Simulation summary

## SnHf$_3$O$_8$ in P2, #3
r2SCAN results
depth of the electron polaron state below the conduction band minimum: 1.91 eV
stabilization energy due to electron self-trapping: 0.55 eV
depth of the self-trapped electron level on Hf: 0.00 eV